Calculated properties

DFT-r2SCAN run on neodymium ruthenium boride (NdRu2B2) (space group Fddd, #70) finished: calculated density = 8.26 g/cm³, energy above the lowest-energy combination of other phases = -61 meV atom⁻¹, DOS at EF = 0.38 per eV per atom
r²SCAN+rVV10 run on barium yttrium copper selenide (BaYCuSe3) (space group Cmcm, #63) finished: calculated density = 5.73 g/cm³, energy above the lowest-energy combination of other phases = -60 meV atom⁻¹, cohesive energy of the solid = 4.99 eV per atom